formula  symmetry  system  theory  valence band maximum below the vacuum level [eV]
BaB2S4  Cc, no. 9  (010) face, top layer S, then Ba, from the bulk band edges  r²SCAN  5.76
tetragonal BaO2  I4/mmm, no. 139  (001) face, top layer O, then Ba, from the bulk band edges  r²SCAN  4.58
Y4GeO8  Pnma, no. 62  (110) face, top layer YO, then O, from the bulk band edges  HSE  5.17
LaTiSbO6  P312, no. 149  (11-20) face, top layer 2 O, then O, from the bulk band edges  r²SCAN  7.53
Sr3CuRhO6  C2/c  (001) surface, ending in Sr over O, from the bulk band edges  HSE  4.47
yttrium indium oxide (YInO3)  Pnma, no. 62  (100) face, top layer 2 O, then YO, from the bulk band edges  r²SCAN  6.24
Rb2TeSe2  Cmc21  (110) surface, ending in Rb over Se and Te, from the bulk band edges  HSE  4.37
InSe2  C2/m  (001) surface, ending in Se over In, from the bulk band edges  HSE  6.05
magnesium zinc zirconium oxide (MgZnZrO4)  Imma, no. 74  (110) face, top layer half a layer of Zn, then MgZrO4, from the bulk band edges  HSE  6.67
titanium ruthenium arsenide (Ti2Ru3As2)  R3m, no. 160  (10-11) face, top layer As, then Ru, Ti, Ru, As and Ru, from the bulk band edges  r²SCAN  4.29
Co(VO)2(PO4)2  P2_1/c, no. 14  (010) face, top layer P, then CoO4, from the bulk band edges  HSE  7.52
LiZr2(AsO4)3  R-3c, no. 167  (01-12) face, top layer half a layer of Li, then O, from the bulk band edges  HSE  9.30